Calculated properties

V2CO (R3m) was studied in PET-OMAD-S (machine-learned potential), where its elastic constant C44 equals 114.5 GPa, its Poisson's ratio (Hill average) equals 0.296, its longitudinal speed of sound in a polycrystal equals 8.241 km/s, its transverse speed of sound in a polycrystal equals 4.434 km/s and its elastic Debye temperature equals 714.4 K.